Task: estimate the r²SCAN with spin–orbit coupling result for Fe3NiIr4 [I4/mmm].
Answer: nickel orbital moment m_orb for S ∥ c 0.028 Bohr magnetons and Ni orbital moment for magnetization along [1 1̄ 0] -0.001 Bohr magnetons

Q: What does r²SCAN give for YMn₄P₂ [P4₂/mnm]?
A: The energy above the hull (EAH) is 25 meV per atom.

Task: estimate the r²SCAN+rVV10 result for CuTaNbS₄ [P3m1].
Answer: C44 13.8 GPa and C14 0.4 GPa

Q: What does r²SCAN give for CuNiSe₂ [P1̄]?
A: The Ranganathan–Ostoja-Starzewski anisotropy index is 0.64.